* hydrogen-terminated silicon (111) with one Si-H bond per top-layer atom, etch step (*Si)Ge(OH)3 + HCl(g) → *SiH + GeCl(OH)3(g) (HCl breaking the last Ge-Si back bond), supercell cross-section 1.15 nm²: transition-state theory on RPBE//r2SCAN+rVV10 (remark: r2SCAN+rVV10 missed its lab check on barriers) log10 of the rate of crossing the barrier in s⁻¹ (from the gas at 1 Torr, per free site, 25 °C) -27.8, log10 of the rate of crossing the barrier in s⁻¹ (from the gas at 1 Torr, per free site, 250 °C) -15.3, log10 of the rate of crossing the barrier in s⁻¹ (from the gas at 1 Torr, per free site, 600 °C) -8.5, log10 of the rate constant of crossing the barrier in s⁻¹ (from the adsorbed state, 25 °C) -19.3
* amorphous SiO2 with a surface OH density of 4.1 nm⁻², etch step (*O)SiF3 + NH3(g) → *OH + SiF3(NH2)(g) (NH3 breaking the last Si-O back bond; once the site has reacted with 2 HF), initial coordination shell of the reacting Si: 3 F at 1.56, 1.57 and 1.57 Å plus 1 O at 1.60 Å, scissile bond 1.60 Å, supercell area 1.45 nm²: transition-state theory on HSE06-D3(BJ)//r2SCAN+rVV10 with a CCSD(T) cluster correction (remark: r2SCAN+rVV10 missed its lab check on barriers; a higher saddle may lie on the way; one patch of a glass that a learned potential made; one site of one small amorphous model; the surface is metastable, as it has a lower form) log10 of the rate of crossing the barrier in s⁻¹ (from the gas at 1 Torr, per free site, 250 °C) -8.0, log10 of the rate of crossing the barrier in s⁻¹ (from the gas at 1 Torr, per free site, 600 °C) -4.1, log10 of the rate constant of crossing the barrier in s⁻¹ (from the adsorbed state, 25 °C) -15.9, log10 of the rate constant of crossing the barrier in s⁻¹ (from the adsorbed state, 250 °C) -3.4, log10 of the rate constant of crossing the barrier in s⁻¹ (from the adsorbed state, 600 °C) 3.2